Calculated properties

crystal & symmetry & case & method & mean NN distance [angstrom] & mean distance between the lead site and the 6 closest atoms [angstrom] \\
\hline
ordered PbS$_{0.25}$Se$_{0.75}$ & R-3m, #166 & fixed Ba$_4$SSe$_3$ cell & r2SCAN & 3.285 & 3.295 \\